Rb2SnPbAsBi (Cm, monoclinic) | HSE | calculated density: 5.634 g cm⁻³ | mean distance to the closest neighbouring atom: 3.121 angstrom | lattice parameter along the a axis: 15.38 angstrom | b: 8.864 angstrom | c lattice constant: 13.51 angstrom | interaxial angle β in the conventional cell: 90.01 °
Ga2Sb4N3P3 (P3m1) | HSEsol | density of states N(E) averaged over approximately EF ± 0.4 eV: 0.302 states/eV per atom